Calculated properties

We ran r2SCAN+rVV10 on AlBa4As4 (#137) and found that its mean Bader basin volume (Ba) is 29.8 Å³, its mean Bader basin volume (Al) is 7.6 Å³ and its mean Bader basin volume (As) is 43.6 Å³.